Simulation summary

| Formula | Space group | System | Theory | Remark | Distance from the Ca atom to its nearest neighbour, N (charge +3) [Å] | Displacement of the Ca atom from the lattice site (charge +3) [Å] | Distance from the Ca atom to its nearest neighbour, N (charge +2) [Å] | Displacement of the Ca atom from the lattice site (charge +2) [Å] | Distance from the Ca atom to its nearest neighbour, N (charge -1) [Å] | Displacement of the Ca atom from the lattice site (charge -1) [Å] |
|---|---|---|---|---|---|---|---|---|---|---|
| Al7BN8 | Cm | Ca on Al's site, an ordered alloy, on the 4b site with 4 N neighbours at a mean 1.90 Å | DD-RSH-CAM | this charge state isn't settled | 2.14 | 1.05 | 2.16 | 0.89 | 2.15 | 0.06 |